Calculated properties

crystal & system & functional & remark & formation energy difference ΔE$_f$ (OH adjacent to two trapped electrons − hydride, q = -1) [eV] \\
\hline
hydrogen interstitial (H_i) in amorphous In-Hf oxide with In:Hf = 5:1 & average over sites & r2SCAN meta-GGA & a learned potential made the glass; not checked against measurements; some of its traps are shallow in r2SCAN, and may ionise in a larger cell & -0.37 \\